| Crystal | Symmetry | Functional | Remark | Energy of mixing from In2PAs and In2PSb in the P3m1 structure [meV/atom] |
|---|---|---|---|---|
| As2In6P3Sb | #157 | optB86b-vdW | doubtful: it includes the strain energy of another functional's geometry | -0.991 |